DFT results

Crystal	Symmetry	Functional	Remark	Result
thortveitite-type scandium pyrogermanate	No. 12	hybrid DFT (HSE06)	-	average distance from Ge to its 4 nearest neighbors 1.745 Å
TaW₃CN₃	No. 25	DFT (PBEsol)	without LO-TO splitting	ω_max(Γ) 671 cm-1
sodium rubidium bismuth sulfide (NaRbBi₂S₄)	No. 5	SevenNet-0 (machine-learned potential)	-	average volume per atom 30.5 Å³/atom
MnRh2Si	Fm-3m	DFT (PBEsol)	-	electronic density of states near the Fermi level (within about 0.2 eV) 0.512 states/eV per atom; average Fermi velocity 3.834 10⁵ m/s; spin polarization around the Fermi energy 1.03 %; maximum site-projected spin moment 3.634 Bohr magnetons